Computed values

crystal, space group, theory, bulk modulus K [GPa], expt.
B11 ZrAg, -, r2SCAN, 100, -
Mg2InSb2, P-3m1, r2SCAN+rVV10, 42, -
V2Fe3Ru3, R3m, r2SCAN, 228, -
Cu2GeTe3, Imm2, r2SCAN+rVV10, 58, -
MgZr3N, Pmmm, r2SCAN, 102, -
Cu2ZnSiSeS3, Cm, r2SCAN, 84, -
BaCaCoO4, P21/m, r2SCAN+U, 61, -
rock-salt BaSe, Fm-3m, r2SCAN+rVV10, 41, bulk modulus = 43 GPa (high-pressure x-ray diffraction)
C8H12FeK2N12, R-3, r2SCAN+rVV10, 21, -
ScFe4Sn6, I-42m, r2SCAN, 76, -
VMn2Al3, P4mm, r2SCAN, 96, -
Na10YbSn12, I-43m, r2SCAN, 24, -
PbB2O3F2, P31m, r2SCAN, 74, -
Rh4Zn3Si, I4/mmm, r2SCAN, 213, -
CuP4S3I, Cmce, r2SCAN+rVV10, 15, -
YPtIn5, P4/mmm, r2SCAN, 76, -